Computed values

Formula & System & Method & Remark & Result \\
\hline
O-Ru(CO)$_3$(tmm·H)* on amorphous SiO$_2$ (4.1 OH nm⁻²) formed by chemisorption of Ru(tmm)(CO)$_3$ at a surface O-H site & reaction Ru(CO)3(tmm·H)* + H2 → RuH(CO)3* + tmm·H2, 1.45 nm² of surface per supercell & HSE06-D3(BJ)//r2SCAN+rVV10 & not checked against measurements; one patch of a glass that a learned potential made; the slab has a lower form & activation barrier from the adsorbed state 1.08 eV; ΔE‡ relative to the separated reactants 0.97 eV; ΔE$_{rxn}$ (separated reactants → adsorbed products) 0.20 eV; reaction energy from the separated reactants to the separated products 0.64 eV; reaction energy including product desorption, relative to the separated reactants, with the surface annealed 0.21 eV; product desorption energy 0.44 eV \\
clean silicon (001) 2×1 surface under an equibiaxial in-plane strain of −3.0% & reaction GeH4(g) → GeH3* + H* (dissociative adsorption) at the two atoms of one dimer (bare Si and bare Si), slab model with a 2.22 nm² lateral cell & r2SCAN+rVV10 & this method missed its lab check on barriers & activation energy from the adsorbed state 0.39 eV; ΔE$_{TS}$ with reactants at infinite separation as reference -0.07 eV; ΔE‡_rev 2.28 eV \\
clean Si(001)-2×1 & reaction SiH3Cl(g) → SiH2Cl* + H* (dissociative adsorption) at the two atoms of one dimer (bare Ge and bare Ge), 2.36 nm² cell & r2SCAN+rVV10 & this method missed its lab check on barriers & activation energy from the adsorbed state 0.48 eV; ΔE$_{TS}$ with reactants at infinite separation as reference 0.02 eV; ΔE‡_rev 1.74 eV; E$_a$,overall (largest energy increase from any state to a later one) 0.48 eV \\
β-Si3N4(0001) with 6.0 NH2 and 6.0 NH per nm² & reaction N-H* + SiH2(NHtBu)2 → N-SiH(NHtBu)2* + H2 (first ligand exchange), 1.50 nm² cell & HSE06-D3(BJ)//r2SCAN+rVV10 with a ωB97M-V cluster correction & r2SCAN+rVV10 missed its lab check on barriers; a higher saddle may lie on the way & activation energy from the adsorbed state 1.47 eV; saddle-point energy relative to the reactant asymptote 0.80 eV; activation barrier for the reverse reaction, starting from the adsorbed products 2.06 eV; overall energy barrier including desorption (largest rise from any state to a subsequent one) 1.47 eV \\
Br-terminated Ge(100)-(2×1), one Br per dimer atom & etch step (*Ge)2(*GeBr)GeBr → the surface without it + GeBr2(g) (GeBr2 leaving, with its neighbour's Br), periodic surface cell, 1.28 nm² in area & RPBE//r2SCAN+rVV10 & r2SCAN+rVV10 missed its lab check on barriers; for the first to leave a perfect terrace & activation energy 1.90 eV; reverse activation barrier relative to the adsorbed products -0.07 eV; overall barrier including desorption (largest rise from any state to a later one) 1.96 eV \\